{"formula": "Lu", "sg": "P63/mmc", "xc": "r2SCAN meta-GGA", "lowest q = 0 optical phonon frequency ν_opt (minus sign if imaginary) [cm^-1]": 67.80}
{"formula": "LaRu₃Si₂", "sg": "P6/mmm, #191", "case": "at 12 GPa", "xc": "r2SCAN meta-GGA", "remark": "doubtful: it relaxed to a cell whose proportions differ from the given one's by over 8%", "lowest q = 0 optical phonon frequency ν_opt (minus sign if imaginary) [cm^-1]": 61.69}
{"formula": "cubic O₃SrTi", "sg": "Pm3̄m, #221", "case": "at 4 GPa", "xc": "DFT (PBEsol)", "remark": "doubtful", "lowest q = 0 optical phonon frequency ν_opt (minus sign if imaginary) [cm^-1]": 56.99}
{"formula": "Ir₂NiPtSi₄", "sg": "Pm, #6", "xc": "SevenNet-0 (machine-learned potential)", "lowest q = 0 optical phonon frequency ν_opt (minus sign if imaginary) [cm^-1]": 56.89}